DFT-LDA predicts that Nb4TiN5 (I4/mmm, #139) has an electronic density of states near the Fermi level (within about 0.2 eV) of 0.465 states/eV per atom.
PET-OMAD-S+D3(BJ) (machine-learned potential) predicts that wurtzite GaSb (P6_3mc, #186) ((0001)-plane biaxial strain: -0.5%) has an E(ε) − E(0) of 0.481 meV per atom and a direction-averaged in-plane stress σip (positive for tension) of -0.582 GPa.
r2SCAN+rVV10 predicts that Hf2Ti5N7 (C2/m) (C2/m order with 43% unlike pairs) has an electronic density of states near the Fermi level (within about 0.4 eV) of 0.375 states/eV per atom.
PBE0 predicts that Mg5Se2Te3 (C2/m) (+2.25% shear strain between [100] and [010]) has a calculated band gap of 2.1 eV.
DFT-LDA predicts that WTiO4 (I-4m2) (+3% biaxial strain in the (001) plane) has an atomic volume of 11 A^3/atom.
DFT (PBEsol) gives NbW5 (Cmmm, #65) (remark: without LO-TO splitting) a highest-frequency Γ mode without LO–TO splitting of 230 cm⁻¹.
RPBE predicts that cubic Rb3Bi (under uniaxial strain of -0.8% in the [110] direction) has an electronic density of states near the Fermi level (within about 0.2 eV) of 0.047 states/eV per atom, an E(ε) − E(0) of 0.078 meV per atom and a uniaxial stress (tension positive) of -0.090 GPa.
MACE-MPA-0 (machine-learned potential) gives Heusler MnNi2Sn a compression modulus of 146 GPa.